First-principles data

| compound | space group | case | functional | remark | result |
|---|---|---|---|---|---|
| rutile TiO$_2$ | P4$_2$/mnm | rhenium-for-titanium substitution (Re$_\text{Ti}$), charge 0, spin 3/2, about D2h symmetry, nucleus: Ti with 6 O at 1.92 to 2.00 Å, 2.99 Å from the atom with the most spin, mean of 2 alike | hybrid DFT (HSE06) | hardly checked against measurements for such a metal; much of the isotropic part may be the PAW potential's error; the orbital term is left out, and may be large | isotropic ⁴⁷Ti hyperfine coupling a -2.24 MHz |
| c-In$_2$O$_3$ | - | carbon–titanium complex (C$_\text{O}$–Ti$_\text{In}$), charge +2, spin 1/2, on the In site with 6 O at a mean 2.19 Å, about C1 symmetry, nucleus: Ti with 5 O at 1.97 to 2.07 Å and 1 C at 1.99 Å, part of the defect, 1.99 Å from the atom with the most spin | r2SCAN on HSE06 geometries | transition-metal guests' couplings missed their lab check; in a test radical the isotropic part was over 25% off the all-electron value | isotropic ⁴⁷Ti hyperfine coupling a 4.08 MHz; axial ⁴⁷Ti hyperfine coupling b (A∥ = a + 2b) 1.08 MHz |
| monoclinic HfO$_2$ | P2$_1$/c | aluminum–titanium complex (Al$_\text{Hf}$–Ti$_\text{Hf}$), charge 0, spin 1/2, about C1 symmetry, nucleus: Ti with 7 O at 1.89 to 2.31 Å, part of the defect, 2.24 Å from the atom with the most spin | r2SCAN on HSE06 geometries | transition-metal guests' couplings missed their lab check; a lower, rearranged state exists; in a test radical the isotropic part was over 25% off the all-electron value | isotropic ⁴⁷Ti hyperfine coupling a 3.42 MHz; axial ⁴⁷Ti hyperfine coupling b (A∥ = a + 2b) -0.13 MHz |
| B1 MgO | - | titanium-for-magnesium substitution (Ti$_\text{Mg}$), charge 0, spin 1, about C2h symmetry, nucleus: Ti with 6 O at 2.14 to 2.19 Å, part of the defect and with the most spin | hybrid DFT (HSE06) | transition-metal guests' couplings missed their lab check; much of the isotropic part may be the PAW potential's error; the orbital term is left out, and may be large | isotropic ⁴⁷Ti hyperfine coupling a 39.4 MHz |
| w-AlN | - | titanium–zinc complex (Ti$_\text{Al}$–Zn$_\text{Al}$), charge -1, spin 1/2, about Cs symmetry, nucleus: Ti with 4 N at 1.90 to 2.10 Å, part of the defect and with the most spin | DD-PBE0 on HSE06 geometries | transition-metal guests' couplings missed their lab check; much of the isotropic part may be the PAW potential's error; the orbital term is left out, and may be large | isotropic ⁴⁷Ti hyperfine coupling a 38.4 MHz |
| beta-Ga2O3 | C2/m | Li on Ga's site next to Ti on Ga's site, charge 0, spin 1/2, on the Ga site with 4 O at a mean 1.84 Å and the Ga site with 6 O at a mean 2.00 Å, about C1 symmetry, nucleus: Ti with 6 O at 1.75 to 2.21 Å, part of the defect, 4.52 Å from the atom with the most spin | DD-PBE0 on HSE06 geometries | transition-metal guests' couplings missed their lab check | isotropic ⁴⁷Ti hyperfine coupling a -0.13 MHz; axial ⁴⁷Ti hyperfine coupling b (A∥ = a + 2b) -0.05 MHz |
| tetragonal SrTiO$_3$ | I4/mcm | gold-for-titanium substitution (Au$_\text{Ti}$), charge -2, spin 1/2, about C1 symmetry, nucleus: Ti with 6 O at 1.81 to 2.03 Å, 3.92 Å from the atom with the most spin | r2SCAN on HSE06 geometries | hardly checked against measurements for such a metal; this charge is never the stable one; some of the distortion may be the host's own; in a test radical the isotropic part was over 25% off the all-electron value | isotropic ⁴⁷Ti hyperfine coupling a -9.36 MHz; axial ⁴⁷Ti hyperfine coupling b (A∥ = a + 2b) -1.27 MHz |
| hexagonal La2O3 | P-3m1 | Ti on La's site, charge 0, spin 1/2, about Cs symmetry, nucleus: Ti with 4 O at 1.91 to 2.03 Å, part of the defect and with the most spin | PBEsol on HSE06 geometries | transition-metal guests' couplings missed their lab check; much of the isotropic part may be the PAW potential's error; the orbital term is left out, and may be large | isotropic ⁴⁷Ti hyperfine coupling a 28.5 MHz |
| HfSiO4 | I41/amd | Ti on Hf's site next to a vacancy of O, charge -1, spin 1/2, about Cs symmetry, nucleus: Ti with 7 O at 2.11 to 2.27 Å, part of the defect and with the most spin | hybrid DFT (HSE06) | transition-metal guests' couplings missed their lab check; much of the isotropic part may be the PAW potential's error; the orbital term is left out, and may be large | isotropic ⁴⁷Ti hyperfine coupling a 46.9 MHz |